Simulation summary

Sc2IrPdGa4 [Amm2] by r2SCAN → width of hyperbolic range 0.00 eV, mean interband ε2 from 800 to 2500 nm 28